β-Ga2O3 [C2/m], Tc on Ga's site, on the Ga site with 6 O neighbours at a mean 2.00 Å, net spin 2 μB at charge +2 and 3 μB at charge +1 by HISS (remark: such values missed their lab check) → emission linewidth at 0 K for electron capture by the +2 charge state 0.58 eV
LaCl<sub>3</sub> surface with (10-10) orientation, reaction La* + Cl* + CH3COOH(g) → La(CH3COO)* + HCl(g) at a top La atom (originally bonded to 8 Cl), lateral cell area of 1.96 nm² by RPBE//r2SCAN+rVV10 (remark: not checked against measurements) → reaction energy of ligand uptake -0.19 eV